Simulation summary

Crystal, Symmetry, Functional, Result
MnSn2F6, C2/c, r2SCAN+U, electron mass (at 12° from the normal to the bc plane) 0.73 m_e; electron mass (at 12° from c) 0.89 m_e; electron mass (along b) 0.95 m_e
C16H13Br2NO, P21/m, r2SCAN+rVV10, electron mass (at 5° from [101]) 2.6 m_e; electron mass (along b) 4.2 m_e; electron mass (at 16° from [10−1]) 19 m_e
BiPO4, P21/m, r2SCAN meta-GGA, electron mass (at 7° from the normal to the ab plane) 0.44 m_e; electron mass (at 7° from a) 0.64 m_e; electron mass (along b) 1.5 m_e
CdTiSiO5, C2/c, r2SCAN meta-GGA, electron mass (along [10−1]) 0.79 m_e; electron mass (at 6° from [101]) 1.1 m_e; electron mass (along b) 1.2 m_e
TlAgTeF6, P3, r2SCAN meta-GGA, electron mass (in the ab plane) 1.2 m_e; electron mass (along c) 1.1 m_e
Ba3SnGe2O8, P-3m1, r2SCAN meta-GGA, electron mass (in the ab plane) 1.5 m_e; electron mass (along c) 2.0 m_e
barium ruthenium trioxide (BaRuO3), P3m1, r2SCAN meta-GGA, electron mass (in the ab plane) 4.7 m_e; electron mass (along c) 1.2 m_e
Hg4OF6, P63mc, r2SCAN meta-GGA, electron mass (in the ab plane) 0.22 m_e; electron mass (along c) 0.29 m_e